Task: estimate the vdW-DF-C09 result for germanium at the aluminum position (GeAl) in trigonal AlBN2 (#156) (sublattice concentration 1/9) (remark: doubtful: it includes the strain energy of another functional's geometry).
Answer: substitution energy 5.18 eV

Task: estimate the r2SCAN+rVV10 result for a (110)-cut slab of InP (approx. thickness 10 Å, As instead of the outermost P).
Answer: CBM depth below vacuum 4.03 eV

Task: estimate the PBE+D3(BJ) result for tantalum at the niobium position (TaNb) (next to 6 S) in trigonal ordered NbS1.5Se0.5 (#156) (sublattice concentration 1/8).
Answer: unit-cell edge length a 3.332 Å, length of lattice vector c 12.11 Å, average nearest-neighbor distance at the 6-coordinate dopant site 2.468 Å and change in cell volume per atom 0.236 %

Task: estimate the DFT-PBE result for the (010) surface of BeNi3Al2 (Cmmm) (18.0 Å film).
Answer: mean distance to the closest neighbouring atom 2.356 Å, distance between the top and bottom atomic planes of the slab 16.20 Å and shortest interatomic distance d_min 2.239 Å

Task: estimate the DFT-PBE result for antimony at the tin position (SbSn) in trigonal SnGe2 (#164) (sublattice concentration 1/8).
Answer: unit-cell edge length a 4.290 Å, length of lattice vector c 10.65 Å, average nearest-neighbor distance at the 4-coordinate dopant site 2.794 Å and change in cell volume per atom 0.766 %

Q: What does PET-MAD-S 1.6 (machine-learned potential) give for rhombohedral ordered Ba0.75Sr0.25Si2 (#155)?
A: The volume per atom is 24.8 Å³/atom.

Task: estimate the DFT-PBE result for trigonal Ge3N4 (#159).
Answer: unit-cell edge length a 8.330 Å and length of lattice vector c 6.025 Å
As measured, it has a = 8.202, c = 5.941 Å (α).

Task: estimate the rev-vdW-DF2 result for a 2D form of monoclinic Sb6Se2Te7 (#12) (thickness 1 layer).
Answer: calculated energy gap 0.71 eV

Q: What does DFT (LDA) give for trigonal MnSiSb2 (#156)?
A: The net magnetization is 0.92 μ_B/atom.

Task: estimate the PET-OMat-S+D3(BJ) (machine-learned potential) result for a neutral indium-on-antimony antisite defect (InSb) in rhombohedral InAlSbBi (#160) (28-site supercell, all Δμ = 0 relative to the elemental phases).
Answer: formation energy 1.46 eV

Q: What does DFT (LDA) give for a neutral vacancy on the nitrogen sublattice (VN) (next to 3 Al and 3 Y) in trigonal YInAlN3 (#156) (24-site supercell, all Δμ = 0 relative to the elemental phases) (remark: doubtful: it includes the strain energy of another functional's geometry)?
A: The formation energy is 4.16 eV.

Q: What does MEAM (force field) give for tetragonal MnFeNi2 (#123) (remark: doubtful: it relaxed to a cell whose proportions differ from the given one's by over 8%)?
A: The K0 is 170 GPa.

Q: What does DFT-r2SCAN give for a (10-10)-oriented surface of trigonal Li2SnF6 (#162) (17.5 Å slab)?
A: The ionization energy is 9.33 eV.

Q: What does DFT-PBE give for orthorhombic Cu2WS2Se2 (#42) (remark: doubtful)?
A: The me* is 1.12 mₑ.

Q: What does PBE+D3(BJ) give for bismuth at the tellurium position (BiTe) in hexagonal ordered W0.5Mo0.5SeTe (#187) (+1.2% equibiaxial strain parallel to (0001), Bi doping level 12.5%) (remark: doubtful: the moment doesn't fit the electron count, so bands are partly filled on this k-mesh)?
A: The net spin magnetisation per cell is 0.739 Bohr magnetons and the maximum atom-resolved spin moment is 0.096 Bohr magnetons.

Q: What does DFT-PBEsol give for orthorhombic In2GaP2As (#44)?
A: The calculated largest energy gap near the Fermi level is 0.333 eV and the calculated energy gap between occupied and unoccupied states is 0.333 eV.

Task: estimate the DFT (LDA) result for a neutral Li interstitial in HfZrO4 (I41/a) (24-atom cell).
Answer: net spin magnetisation per cell 0.962 Bohr magnetons and maximum atom-resolved spin moment 0.152 Bohr magnetons

Q: What does DFT-PBE give for the (001) surface of CdSe (Fm-3m) (8.6 Å film) (remark: doubtful)?
A: The density of electronic states g(E) within roughly 0.2 eV on either side of the Fermi level is 0.192 states/eV per atom.

Q: What does DFT-PBEsol give for titanium at the iron position (TiFe) in rhombohedral BiFeO3 (#161) (sublattice concentration 1/6) (remark: doubtful: the moment doesn't fit the electron count, so bands are partly filled on this k-mesh)?
A: The net spin magnetisation per cell is 4.378 Bohr magnetons and the maximum atom-resolved spin moment is 3.650 Bohr magnetons.

Task: estimate the DFT-r2SCAN result for a neutral vacancy on the zinc sublattice (VZn) in rock-salt ZnO (54-atom simulation cell) (remark: doubtful).
Answer: net spin magnetisation per cell 2 Bohr magnetons

Q: What does DFT-PBE give for a neutral Te vacancy (site 2 of 2) in a sheet of MoTe2 (36-atom cell)?
A: The vacuum work function is 4.55 eV.

Q: What does HSE06@PBE give for a 2D form of trigonal Mg2H2O3 (#164) (2L)?
A: The ionization energy is 5.12 eV.

Task: estimate the DFT-PBEsol result for the (100) surface of LiCuBr2 (Pmn21) (4.0 Å film).
Answer: surface formation energy 0.14 J/m2

Q: What does DFT-PBE give for a (110)-oriented surface of orthorhombic PdNiAg2 (#47) (6.9 Å slab)?
A: The mean distance to the closest neighbouring atom is 2.655 Å, the distance between the top and bottom atomic planes of the slab is 4.700 Å and the shortest interatomic distance d_min is 2.491 Å.

Q: What does DFT-PBEsol give for bismuth at the tin position (BiSn) in rhombohedral ordered Sn0.5Si1.5GeC (#160) (sublattice concentration 1/4)?
A: The substitution energy is 1.86 eV.

Task: estimate the DFT-PBE result for a (110)-oriented surface of cubic PtInGa (#216) (10.9 Å slab).
Answer: vacuum work function 4.36 eV

Q: What does PET-OMAD-S (machine-learned potential) give for monoclinic In3Sn2 (#12) (remark: doubtful: it relaxed to a cell whose proportions differ from the given one's by over 8%)?
A: The G_VRH is 6.71 GPa and the Young's modulus E in the Hill approximation is 19.19 GPa.

Task: estimate the DFT-PBEsol result for a substitutional tungsten atom (WNb) in body-centered cubic Nb (sublattice concentration 1/32) (remark: doubtful).
Answer: substitution energy -0.09 eV

Q: What does DFT (LDA) give for a (010)-oriented surface of orthorhombic WSiGe (#65) (15.9 Å slab)?
A: The surface formation energy is 2.17 J/m2.

Task: estimate the DFT-PBEsol result for a (11-20)-oriented surface of rhombohedral ordered BiTe0.5Se0.5 (#166) (9.4 Å slab).
Answer: vacuum work function 3.91 eV

Q: What does DFT-HSE06 give for monoclinic ordered TaBr2.5Cl1.5 (#8)?
A: The calculated largest energy gap near the Fermi level is 1.870 eV and the calculated energy gap between occupied and unoccupied states is 1.870 eV.

Q: What does LDA (VWN) give for a (001)-oriented surface of B1 AlAs (15.8 Å slab)?
A: The calculated energy gap is 0.00 eV.
In the lab, bulk AlAs (zincblende, F-43m) shows a band gap of 2.15 eV (300 K, indirect).